Calculated properties

At the r²SCAN level, tetragonal VCu<sub>2</sub> (space group I4/mmm) shows an electronic density of states near the Fermi level (within about 0.2 eV) of 0.803 states/eV per atom and an average electron speed at the Fermi level of 4.159 10⁵ m/s.